Task: estimate the LDA result for V(Hf) (q = 0) (next to 6 C) in Hf6ZrC3N4 (C2/m, #12) (42-atom cell, from the pure elements) (remark: doubtful: it includes the strain energy of another functional's geometry).
Answer: defect formation enthalpy ΔHf 9.34 eV

Task: estimate the r2SCAN+rVV10 result for the (1 1 1) facet of VPd3 (Pm-3m, #221) (6.6 Å film).
Answer: surface energy γ 1.96 J m-2